r2SCAN+rVV10 predicts that monoclinic ZnCdMgAs2 in P2_1/m, monoclinic has a phonon thermal conductivity κ_ph in the direction where it is highest, from the Boltzmann equation with r2SCAN at room temperature of 1.53 W/(m K). PBE0 predicts that LuSc3O6 in Ia-3 has a low-frequency dielectric constant of 15.2. DFT (r2SCAN) predicts that Ti8CN6 in Fm-3m has a D_calc of 5.22 g cm⁻³, a signed distance to the hull of all other phases (positive above) of 2 meV/atom, a cohesive energy of the solid of 6.68 eV atom⁻¹ and a total DOS at the Fermi energy of 0.45 per eV per atom. Boltzmann equation in PET-MAD, on a structure that the potential relaxed and DFT didn't gives orthorhombic ordered Sr2.5Ca0.5As2 in Fdd2, orthorhombic (temperature: 300) an average phonon thermal conductivity at room temperature from Boltzmann transport with an ML potential of 0.95 W/(m K), a lattice thermal conductivity (LTC) along the highest-LTC direction, MLFF-based BTE, 300 K of 1.02 W/(m K), a lattice thermal conductivity along the least conductive direction at room temperature (BTE, machine-learned potential) of 0.85 W/(m K), a ratio of largest to smallest principal lattice thermal conductivity at room temperature from the phonon Boltzmann equation with a machine-learnt potential of 1.20, an orientation-averaged phonon thermal conductivity at room temperature excluding phonon-isotope scattering (BTE with MLIP force constants) of 0.95 W/(m K) and a mean relative phonon linewidth at room temperature (BTE, machine-learning potential) of 2.34 %. DFT (r2SCAN) predicts that monoclinic yttrium oxyfluoride in P2_1/m, monoclinic has a D_calc of 4.87 g cm⁻³, a signed distance to the hull of all other phases (positive above) of 26 meV/atom and a cohesive energy of the solid of 6.80 eV atom⁻¹. Experiment gives YOF (phase not stated) a density of 5.18 g/cm³. r2SCANh gives orthorhombic PtSbAs in Pca2_1, orthorhombic a calculated band gap of 0.49 eV. the Boltzmann equation for a metal (on r2SCAN's electron-phonon coupling, with PBEsol's spin-orbit correction) gives orthorhombic Be2Hf3Ge2 in Immm, orthorhombic (spin-orbit: if heavy) a r2SCAN electron-phonon resistivity at room temperature, SOC-corrected where applicable of 18.07 μΩ-cm, a lowest principal value of ρ_e-ph at room temperature from r2SCAN with any correction for spin-orbit interaction of 12.03 μΩ-cm, a resistivity along the most resistive direction divided by that along the least resistive (r²SCAN, any spin-orbit correction included) of 2.44, a r2SCAN electron mean free path at room temperature, including any spin-orbit correction of 11.3 nm, an electron momentum relaxation time at room temperature (Drude model) of 18.3 fs and a line resistivity at 8 nm linewidth and 300 K (square cross-section, r2SCAN with any spin-orbit coupling correction) of 23.8 μΩ-cm. hybrid DFT (HSE06) predicts that Ti2PoO6 in Pbcn has a calculated minimum direct band gap of 4.04 eV, a calculated fundamental gap including spin–orbit effects of 3.21 eV, a D_calc of 6.56 g cm⁻³ and a signed distance to the hull of all other phases (positive above) of 20 meV/atom. HSE06, on the structure from r2SCAN+rVV10 predicts that rhombohedral Sn7ZnO8 in R3, rhombohedral has an optical dielectric constant ε_∞ calculated with HSE06 of 5.82. DFT (r2SCAN) predicts that chalcopyrite AgTlS2 has a cell volume per atom of 25.7 Å³ per atom. Boltzmann equation in the hybrid HSE06 predicts that monoclinic Ni2Ge3O8 in C2/m, monoclinic (temperature: 300) has a HSE06 mean relative line width of the phonon modes at room temperature from the Peierls-Boltzmann equation of 1.45 % and a wave-like tunneling fraction of κ_L at room temperature from the Boltzmann transport equation with HSE06 of 2.32 %. DFT (PBEsol) predicts that InZr3Se4 in Pm-3m has a bulk modulus of 99 GPa.